Calculated properties

GGA-PBEsol predicts that SrB₂PtO₆ (space group R3̄) (8 GPa) has an average volume per atom of 10.8 A^3/atom.
r2SCAN+D4 gives Rb₂Ca₂SbBi (space group P4mm) (+1.5% axial strain in the [100] direction) an average volume per atom of 42.0 A^3/atom.
r2SCAN-L gives Al₃PAs₂ (space group P3m1) (+1% axial strain in the [11̄00] direction) an average volume per atom of 22.0 A^3/atom.
SevenNet-l3i5 (machine-learned potential) predicts that LiBa₂O₆I (space group Fm3̄m) has an average volume per atom of 14.3 A^3/atom.
r2SCAN+D3(BJ) gives TaMoRu₃Rh₃ (space group P6̄m2) an average volume per atom of 14.0 A^3/atom.
HSE gives La₂CdCu (space group Amm2) an average volume per atom of 28.2 A^3/atom.
HSE gives Y₂RuZn (space group P4/mmm) an average volume per atom of 21.3 A^3/atom.
SevenNet-l3i5 (machine-learned potential) predicts that Nb₃IrNi₂ (space group P4/mmm) (remark: doubtful: it relaxed to a cell whose proportions differ from the given one's by over 8%) has an average volume per atom of 15.3 A^3/atom.
r2SCAN+SOC gives YZrGe (space group P4/nmm) an average volume per atom of 23.2 A^3/atom.
mBEEF predicts that BaAu2Ga2 (space group I4/mmm) has an average volume per atom of 22.9 A^3/atom.
PET-OMAD-S (machine-learned potential) gives VMo2 (space group I4/mmm) an average volume per atom of 14.5 A^3/atom.
DFT-LDA predicts that ZrTi₂Pd (space group P4/mmm) has an average volume per atom of 16.6 A^3/atom.